Compound, Space group, Theory, Mean atomic volume [A^3/atom]
RuInO4, P2_1/c, MACE-MPA-0 (machine-learned potential), 12.1
Co2Pt2Cu3, C2/m, hybrid DFT (HSE06), 13.3